the gas-phase reaction [MoF4]2 → 2 MoF4; a collision-limit estimate on ωB97M(2)//PBE0-D3(BJ) (remark: not checked against measurements; a ground state's spin is unsure); upper bound on log10(k∞/s⁻¹) at 200 °C 7.1; upper bound on log10(k∞/s⁻¹) at 300 °C 9.0; upper bound on log10(k∞/s⁻¹) at 400 °C 10.3
the gas-phase reaction Ge(NH2)(NMe2)3 → Ge(NMe2)3 + NH2; a collision-limit estimate on ωB97M-V//PBE0-D3(BJ) (remark: not checked against measurements); upper bound on log10(k∞/s⁻¹) at 200 °C -20.9; upper bound on log10(k∞/s⁻¹) at 300 °C -14.0; upper bound on log10(k∞/s⁻¹) at 400 °C -9.1
gas-phase reaction InCl(OiPr)2 → In(OiPr)2 + Cl; a collision-limit estimate on ωB97M(2)//PBE0-D3(BJ) (remark: not checked against measurements); upper bound on log10(k∞/s⁻¹) at 200 °C -24.5; upper bound on log10(k∞/s⁻¹) at 300 °C -17.3; upper bound on log10(k∞/s⁻¹) at 400 °C -12.2
the gas-phase reaction BF3(NH2Me) → BF3 + MeNH2; a collision-limit estimate on PBE0-D3(BJ) (remark: not checked against measurements); upper bound on log10(k∞/s⁻¹) at 200 °C 6.3; upper bound on log10(k∞/s⁻¹) at 300 °C 8.4; upper bound on log10(k∞/s⁻¹) at 400 °C 9.8
gas-phase reaction NiCl2(PMe3)2 → NiCl2(PMe3) + PMe3; a collision-limit estimate on ωB97M(2)//PBE0-D3(BJ) (remark: not checked against measurements; far from the other functionals; a ground state's spin is unsure); upper bound on log10(k∞/s⁻¹) at 200 °C -3.5; upper bound on log10(k∞/s⁻¹) at 300 °C 0.7; upper bound on log10(k∞/s⁻¹) at 400 °C 3.6
gas-phase reaction Zn(thd)2 → Zn(thd) + thd, thd: 2,2,6,6-tetramethyl-3,5-heptanedionato; a collision-limit estimate on r2SCAN-D4//PBE0-D3(BJ) (remark: not checked against measurements); upper bound on log10(k∞/s⁻¹) at 200 °C -23.6; upper bound on log10(k∞/s⁻¹) at 300 °C -15.6; upper bound on log10(k∞/s⁻¹) at 400 °C -10.0
gas-phase reaction Zr(SiH3)(OMe)3 → Zr(OMe)3 + SiH3; a collision-limit estimate on r2SCAN-D4//PBE0-D3(BJ) (remark: not checked against measurements); upper bound on log10(k∞/s⁻¹) at 200 °C -8.1; upper bound on log10(k∞/s⁻¹) at 300 °C -3.5; upper bound on log10(k∞/s⁻¹) at 400 °C -0.2
gas-phase reaction [InMe2(NH2)]2 → 2 InMe2(NH2); a collision-limit estimate on PBE0-D3(BJ) (remark: not checked against measurements); upper bound on log10(k∞/s⁻¹) at 200 °C -1.4; upper bound on log10(k∞/s⁻¹) at 300 °C 2.5; upper bound on log10(k∞/s⁻¹) at 400 °C 5.2
gas-phase reaction GaMe2(hmds) → GaMe2 + hmds, hmds: bis(trimethylsilyl)amido; a collision-limit estimate on PBE0-D3(BJ) (remark: not checked against measurements); upper bound on log10(k∞/s⁻¹) at 200 °C -22.1; upper bound on log10(k∞/s⁻¹) at 300 °C -14.7; upper bound on log10(k∞/s⁻¹) at 400 °C -9.5
gas-phase reaction Os(CO)3 → Os(CO)2 + CO; a collision-limit estimate on ωB97M-V//PBE0-D3(BJ) (remark: not checked against measurements; unsure, as CCSD(T) disagrees; spin-orbit coupling is treated only roughly; a ground state's spin is unsure); upper bound on log10(k∞/s⁻¹) at 200 °C -1.7; upper bound on log10(k∞/s⁻¹) at 300 °C 1.5; upper bound on log10(k∞/s⁻¹) at 400 °C 3.7
the gas-phase reaction Ni(CO)3(PF3) → Ni(CO)3 + PF3; a collision-limit estimate on CCSD(T)//PBE0-D3(BJ) (remark: not checked against measurements; the program warned about an electronic state); upper bound on log10(k∞/s⁻¹) at 200 °C 4.5; upper bound on log10(k∞/s⁻¹) at 300 °C 7.0; upper bound on log10(k∞/s⁻¹) at 400 °C 8.7
gas-phase reaction MnCp(C2Me2)(CO)2 → MnCp(CO)2 + butyne, C2Me2: 2-butyne, butyne: 2-butyne; a collision-limit estimate on r2SCAN-D4//PBE0-D3(BJ) (remark: not checked against measurements; a ground state's spin is unsure); upper bound on log10(k∞/s⁻¹) at 200 °C 4.8; upper bound on log10(k∞/s⁻¹) at 300 °C 7.4; upper bound on log10(k∞/s⁻¹) at 400 °C 9.3
gas-phase reaction YCl3(C2H4) → YCl3 + C2H4; a collision-limit estimate on CCSD(T)//PBE0-D3(BJ) (remark: not checked against measurements); upper bound on log10(k∞/s⁻¹) at 200 °C 7.9; upper bound on log10(k∞/s⁻¹) at 300 °C 9.5; upper bound on log10(k∞/s⁻¹) at 400 °C 10.5
gas-phase reaction InMe2(NEtMe) → InMe(NEtMe) + Me; a collision-limit estimate on ωB97M(2)//PBE0-D3(BJ) (remark: not checked against measurements); upper bound on log10(k∞/s⁻¹) at 200 °C -12.1; upper bound on log10(k∞/s⁻¹) at 300 °C -6.8; upper bound on log10(k∞/s⁻¹) at 400 °C -3.1
the gas-phase reaction HfCl3(NEtMe) → HfCl3 + NEtMe; a collision-limit estimate on r2SCAN-D4//PBE0-D3(BJ) (remark: not checked against measurements); upper bound on log10(k∞/s⁻¹) at 200 °C -22.8; upper bound on log10(k∞/s⁻¹) at 300 °C -15.5; upper bound on log10(k∞/s⁻¹) at 400 °C -10.4
gas-phase reaction NiCl2(C2H4) → NiCl2 + C2H4; a collision-limit estimate on ωB97M(2)//PBE0-D3(BJ) (remark: not checked against measurements); upper bound on log10(k∞/s⁻¹) at 200 °C 9.2; upper bound on log10(k∞/s⁻¹) at 300 °C 10.5; upper bound on log10(k∞/s⁻¹) at 400 °C 11.3
gas-phase reaction Pb(NMe2) → Pb + NMe2; a collision-limit estimate on ωB97M-V//PBE0-D3(BJ) (remark: not checked against measurements; spin-orbit coupling is treated only roughly); upper bound on log10(k∞/s⁻¹) at 200 °C 1.2; upper bound on log10(k∞/s⁻¹) at 300 °C 3.7; upper bound on log10(k∞/s⁻¹) at 400 °C 5.5
gas-phase reaction MgCpI → MgCp + I; a collision-limit estimate on r2SCAN-D4//PBE0-D3(BJ) (remark: not checked against measurements); upper bound on log10(k∞/s⁻¹) at 200 °C -20.8; upper bound on log10(k∞/s⁻¹) at 300 °C -14.3; upper bound on log10(k∞/s⁻¹) at 400 °C -9.7
gas-phase reaction Ni(CO)3(NMe3) → Ni(CO)2(NMe3) + CO; a collision-limit estimate on PBE0-D3(BJ) (remark: not checked against measurements); upper bound on log10(k∞/s⁻¹) at 200 °C 6.3; upper bound on log10(k∞/s⁻¹) at 300 °C 8.5; upper bound on log10(k∞/s⁻¹) at 400 °C 10.1
gas-phase reaction Sn(tBu)4 → Sn(tBu)3 + tBu; a collision-limit estimate on ωB97M-V//PBE0-D3(BJ) (remark: not checked against measurements); upper bound on log10(k∞/s⁻¹) at 200 °C -5.1; upper bound on log10(k∞/s⁻¹) at 300 °C -0.5; upper bound on log10(k∞/s⁻¹) at 400 °C 2.8
gas-phase reaction ZnCl(OMe) → ZnCl + OMe; a collision-limit estimate on ωB97M-V//PBE0-D3(BJ) (remark: not checked against measurements); upper bound on log10(k∞/s⁻¹) at 200 °C -19.0; upper bound on log10(k∞/s⁻¹) at 300 °C -12.6; upper bound on log10(k∞/s⁻¹) at 400 °C -8.1
gas-phase reaction Zr(NMe2)2(OiPr)2 → Zr(NMe2)(OiPr)2 + NMe2; a collision-limit estimate on ωB97M(2)//PBE0-D3(BJ) (remark: not checked against measurements); upper bound on log10(k∞/s⁻¹) at 200 °C -19.9; upper bound on log10(k∞/s⁻¹) at 300 °C -12.9; upper bound on log10(k∞/s⁻¹) at 400 °C -8.1
gas-phase reaction GaMe2F → GaMe2 + F; a collision-limit estimate on ωB97M(2)//PBE0-D3(BJ) (remark: not checked against measurements); upper bound on log10(k∞/s⁻¹) at 200 °C -45.6; upper bound on log10(k∞/s⁻¹) at 300 °C -34.7; upper bound on log10(k∞/s⁻¹) at 400 °C -27.0
gas-phase reaction PbEt3 → PbEt2 + Et; a collision-limit estimate on r2SCAN-D4//PBE0-D3(BJ) (remark: not checked against measurements); upper bound on log10(k∞/s⁻¹) at 200 °C 9.9; upper bound on log10(k∞/s⁻¹) at 300 °C 11.6; upper bound on log10(k∞/s⁻¹) at 400 °C 12.7
gas-phase reaction InMe3 → InMe2 + Me; a collision-limit estimate on ωB97M-V//PBE0-D3(BJ) (remark: not checked against measurements); upper bound on log10(k∞/s⁻¹) at 200 °C -11.5; upper bound on log10(k∞/s⁻¹) at 300 °C -6.3; upper bound on log10(k∞/s⁻¹) at 400 °C -2.6
the gas-phase reaction CoF3 → CoF2 + F; a collision-limit estimate on ωB97M(2)//PBE0-D3(BJ) (remark: not checked against measurements); upper bound on log10(k∞/s⁻¹) at 200 °C -15.3; upper bound on log10(k∞/s⁻¹) at 300 °C -9.8; upper bound on log10(k∞/s⁻¹) at 400 °C -6.0
gas-phase reaction As(iPr)Cl2 → AsCl2 + iPr; a collision-limit estimate on PBE0-D3(BJ) (remark: not checked against measurements); upper bound on log10(k∞/s⁻¹) at 200 °C -6.2; upper bound on log10(k∞/s⁻¹) at 300 °C -1.7; upper bound on log10(k∞/s⁻¹) at 400 °C 1.4
gas-phase reaction Ir(mmp)3 → Ir(mmp)2 + mmp, mmp: 1-methoxy-2-methyl-2-propoxo; a collision-limit estimate on r2SCAN-D4//PBE0-D3(BJ) (remark: not checked against measurements); upper bound on log10(k∞/s⁻¹) at 200 °C -0.5; upper bound on log10(k∞/s⁻¹) at 300 °C 3.4; upper bound on log10(k∞/s⁻¹) at 400 °C 6.1
the gas-phase reaction ZnH(SiH3) → ZnH + SiH3; a collision-limit estimate on CCSD(T)//PBE0-D3(BJ) (remark: not checked against measurements); upper bound on log10(k∞/s⁻¹) at 200 °C -15.0; upper bound on log10(k∞/s⁻¹) at 300 °C -9.4; upper bound on log10(k∞/s⁻¹) at 400 °C -5.5
gas-phase reaction SnMe3F → SnMe2F + Me; a collision-limit estimate on r2SCAN-D4//PBE0-D3(BJ) (remark: not checked against measurements); upper bound on log10(k∞/s⁻¹) at 200 °C -10.5; upper bound on log10(k∞/s⁻¹) at 300 °C -5.4; upper bound on log10(k∞/s⁻¹) at 400 °C -1.8
gas-phase reaction Sn(SH)4 → Sn(SH)3 + SH; a collision-limit estimate on PBE0-D3(BJ) (remark: not checked against measurements); upper bound on log10(k∞/s⁻¹) at 200 °C -12.5; upper bound on log10(k∞/s⁻¹) at 300 °C -7.2; upper bound on log10(k∞/s⁻¹) at 400 °C -3.5
the gas-phase reaction Rh(thd)(CO)2 → Rh(CO)2 + thd, thd: 2,2,6,6-tetramethyl-3,5-heptanedionato; a collision-limit estimate on CCSD(T)//PBE0-D3(BJ) (remark: not checked against measurements); upper bound on log10(k∞/s⁻¹) at 200 °C -25.4; upper bound on log10(k∞/s⁻¹) at 300 °C -17.1; upper bound on log10(k∞/s⁻¹) at 400 °C -11.2